Calculated properties

compound, space group, functional, ΔH_f [eV per atom]
Hf5Ge2N4, P-6m2, r²SCAN, -1.42